Calculated properties

crystal	symmetry	case	method	formation energy [eV]
CuY₃O	Cmcm, #63	neutral point defect V(O), 30-atom cell, chemical potentials of the pure elements	MACE-MPA-0 (machine-learned potential)	5.99
chromium monosilicide (CrSi)	P4/nmm, #129	neutral point defect V(Si), 32-atom supercell, Cr-rich conditions	r2SCAN	2.07